Computed values

We ran r2SCAN on the (10-10) surface of LaPd2Ga (P63/mmc) (11.4 Å film) and found that its density of states N(E) averaged over approximately EF ± 0.2 eV is 0.552 states/eV per atom.

We ran EAM (force field) on rhombohedral CoNi3Cu4 (R3m) and found that its bulk modulus B is 141 GPa.

When Ta3MoZn8 (P3m1) is calculated with r2SCAN, the density of states N(E) averaged over approximately EF ± 0.4 eV is 0.342 states/eV per atom.

When monoclinic ScNbO4 (C2/m) is calculated with LDA (remark: doubtful: it includes the strain energy of another functional's geometry), the ΔHf is -3.5 eV/atom.

When a (010) slab of orthorhombic RhPtGe2 (Pmn2_1) (11.1-Å-thick slab) is calculated with PET-OMat-S (machine-learned potential), the surface energy γ is 1.6 J m⁻².

We ran PET-OMAD-S (machine-learned potential) on Ta3Al2 (P4/mbm) and found that its ΔHf is -0.2 eV/atom.

We ran r²SCAN+D3(BJ)-ATM on a (110) slab of tetragonal CaSc4Pd5 (P4/mmm) (9.4-Å-thick slab) and found that its workfunction is 3.4 eV.

We ran WC on tetragonal YScVAsO8 (I-4m2) (remark: doubtful: it includes the strain energy of another functional's geometry) and found that its formation energy referenced to the I-4m2 phases of Y2VAsO8 and Sc2VAsO8 is 28.75 meV/atom.

When a (010) slab of monoclinic Pb3CdSnTe5 (Cm) (6.7-Å-thick slab) is calculated with vdW-DF2 (remark: doubtful: it includes the strain energy of another functional's geometry), the surface energy γ is 0.4 J m⁻².

When monoclinic Li2Ta5NbO16 (Pc) is calculated with r2SCAN (remark: doubtful), the CBM effective mass is 2.04 m_e.

We ran HSE06 on a film with its surfaces parallel to the (11-20) planes of Ti2O3 (~8 Å thick) and found that its ionisation energy is 3.9 eV.

We ran r2SCAN on rhombohedral CoPt2Ni4 (R3m) and found that its density of states N(E) averaged over approximately EF ± 0.2 eV is 0.887 states/eV per atom, its spin polarisation near the Fermi level is -65.67 % and its largest on-site spin moment is 2.066 μB.